{"formula": "1T-Lu2CCl2", "sg": "#164", "xc": "r2SCAN+rVV10", "calculated monolayer Eg,dir − Eg [eV]": 0.14, "IP of the freestanding monolayer [eV]": 5.85, "vacuum level difference across the freestanding monolayer [eV]": 0.00, "calculated Eg(monolayer) − Eg(bulk) [eV]": 0.08, "areal magnetization of an isolated monolayer [μB per nm²]": 0}
{"formula": "Cd(NH3)I2", "sg": "#160", "xc": "optB86b-vdW", "calculated monolayer Eg,dir − Eg [eV]": 0.00, "IP of the freestanding monolayer [eV]": 4.96, "vacuum level difference across the freestanding monolayer [eV]": 3.56, "calculated Eg(monolayer) − Eg(bulk) [eV]": -0.75, "areal magnetization of an isolated monolayer [μB per nm²]": 0}
{"formula": "thallium monotelluride", "sg": "#160", "xc": "r2SCAN+rVV10", "calculated monolayer Eg,dir − Eg [eV]": 0.08, "IP of the freestanding monolayer [eV]": 5.65, "vacuum level difference across the freestanding monolayer [eV]": 0.00, "calculated Eg(monolayer) − Eg(bulk) [eV]": 0.96, "areal magnetization of an isolated monolayer [μB per nm²]": 0}
{"formula": "lithium chloride monoammoniate", "sg": "#36", "xc": "r2SCAN+rVV10", "calculated monolayer Eg,dir − Eg [eV]": 0.00, "IP of the freestanding monolayer [eV]": 5.94, "vacuum level difference across the freestanding monolayer [eV]": 0.00, "calculated Eg(monolayer) − Eg(bulk) [eV]": -0.21, "areal magnetization of an isolated monolayer [μB per nm²]": 0}
{"formula": "Ba2SeI2", "sg": "#166", "xc": "r2SCAN+rVV10", "calculated monolayer Eg,dir − Eg [eV]": 0.20, "IP of the freestanding monolayer [eV]": 7.07, "vacuum level difference across the freestanding monolayer [eV]": 0.00, "calculated Eg(monolayer) − Eg(bulk) [eV]": 0.27, "areal magnetization of an isolated monolayer [μB per nm²]": 0}
{"formula": "RhTeCl", "sg": "#194", "xc": "r2SCAN+rVV10", "calculated monolayer Eg,dir − Eg [eV]": 0.14, "IP of the freestanding monolayer [eV]": 6.36, "vacuum level difference across the freestanding monolayer [eV]": 1.32, "calculated Eg(monolayer) − Eg(bulk) [eV]": 0.82, "areal magnetization of an isolated monolayer [μB per nm²]": 0}
{"formula": "LuOCl", "sg": "R-3m", "case": "orbitals: Cl Lu O", "xc": "r2SCAN+D4", "calculated monolayer Eg,dir − Eg [eV]": 0.45, "IP of the freestanding monolayer [eV]": 8.22, "vacuum level difference across the freestanding monolayer [eV]": 0.00, "calculated Eg(monolayer) − Eg(bulk) [eV]": 0.11, "areal magnetization of an isolated monolayer [μB per nm²]": 0}
{"formula": "WTe2", "sg": "R3m", "xc": "r2SCAN+D4", "calculated monolayer Eg,dir − Eg [eV]": 0.00, "IP of the freestanding monolayer [eV]": 4.84, "vacuum level difference across the freestanding monolayer [eV]": 0.00, "calculated Eg(monolayer) − Eg(bulk) [eV]": 0.05, "areal magnetization of an isolated monolayer [μB per nm²]": 0}
{"formula": "NaHCl2", "sg": "#194", "xc": "rev-vdW-DF2", "calculated monolayer Eg,dir − Eg [eV]": 0.00, "IP of the freestanding monolayer [eV]": 8.22, "vacuum level difference across the freestanding monolayer [eV]": 0.00, "calculated Eg(monolayer) − Eg(bulk) [eV]": 0.39, "areal magnetization of an isolated monolayer [μB per nm²]": 0}
{"formula": "2H-molybdenum ditelluride", "xc": "r2SCAN+D4", "calculated monolayer Eg,dir − Eg [eV]": 0.00, "IP of the freestanding monolayer [eV]": 5.04, "vacuum level difference across the freestanding monolayer [eV]": 0.00, "calculated Eg(monolayer) − Eg(bulk) [eV]": 0.24, "areal magnetization of an isolated monolayer [μB per nm²]": 0}
{"formula": "β-zirconium nitride chloride", "xc": "r2SCAN+D3", "calculated monolayer Eg,dir − Eg [eV]": 0.26, "IP of the freestanding monolayer [eV]": 6.94, "vacuum level difference across the freestanding monolayer [eV]": 0.00, "calculated Eg(monolayer) − Eg(bulk) [eV]": 0.14, "areal magnetization of an isolated monolayer [μB per nm²]": 0}
{"formula": "Pb3S2I2", "sg": "#166", "xc": "rev-vdW-DF2", "calculated monolayer Eg,dir − Eg [eV]": 0.00, "IP of the freestanding monolayer [eV]": 6.02, "vacuum level difference across the freestanding monolayer [eV]": 0.00, "calculated Eg(monolayer) − Eg(bulk) [eV]": 0.25, "areal magnetization of an isolated monolayer [μB per nm²]": 0}
{"formula": "SnP2Se6", "sg": "#146", "xc": "optB86b-vdW", "calculated monolayer Eg,dir − Eg [eV]": 0.14, "IP of the freestanding monolayer [eV]": 5.76, "vacuum level difference across the freestanding monolayer [eV]": 0.00, "calculated Eg(monolayer) − Eg(bulk) [eV]": 0.23, "areal magnetization of an isolated monolayer [μB per nm²]": 0}
{"formula": "Si2O2NF", "sg": "#4", "xc": "optB86b-vdW", "calculated monolayer Eg,dir − Eg [eV]": 0.00, "IP of the freestanding monolayer [eV]": 8.33, "vacuum level difference across the freestanding monolayer [eV]": 0.00, "calculated Eg(monolayer) − Eg(bulk) [eV]": 0.20, "areal magnetization of an isolated monolayer [μB per nm²]": 0}
{"formula": "thallium oxychloride", "sg": "#59", "xc": "optB86b-vdW", "calculated monolayer Eg,dir − Eg [eV]": 0.27, "IP of the freestanding monolayer [eV]": 7.64, "vacuum level difference across the freestanding monolayer [eV]": 0.00, "calculated Eg(monolayer) − Eg(bulk) [eV]": 0.36, "areal magnetization of an isolated monolayer [μB per nm²]": 0}
{"formula": "tungsten trioxide", "sg": "#11", "xc": "r2SCAN+D4", "calculated monolayer Eg,dir − Eg [eV]": 0.97, "IP of the freestanding monolayer [eV]": 9.01, "vacuum level difference across the freestanding monolayer [eV]": 0.00, "calculated Eg(monolayer) − Eg(bulk) [eV]": -0.10, "areal magnetization of an isolated monolayer [μB per nm²]": 0}